DFT results

Within PET-OMat-S (machine-learned potential), orthorhombic B₅Sb₃As₂ [Imm2, no. 44] is found to have a ΔEf of 0.27 eV atom⁻¹.
Within SevenNet-0 (machine-learned potential), rhombohedral Mg₂TiGeO₆ [R3, no. 146] is found to have a ΔEf of -2.56 eV atom⁻¹.